wurtzite-phase Al0.67Sc0.33N(0001) layer between two aluminum (111) contacts held at the same potential, MFM stack with abrupt interfaces, single-domain FE of 6 cation layers, lower-fraction cation in ordered zigzag chains, FCC aluminum strained to the FE lattice | r2SCAN+rVV10 (remark: the same calculation in HSE06 missed its lab check; the film is so thin that its interfaces distort its middle; an electrode reconstructed) | n-type Schottky barrier with polarisation pointing away from the interface: 0.92 eV | Φn (P pointing toward the interface): 1.13 eV | hole Schottky barrier height with polarization pointing away from the interface: 2.34 eV | φBp at the interface where P points from the film into the electrode: 2.14 eV
the reaction HfI* → Hf* + I* on Si-terminated HfSi(210) (axes b < c < a) | rev-vdW-DF2 (remark: this method puts whole depositions too far uphill) | reaction energy with each species adsorbed separately: 0.97 eV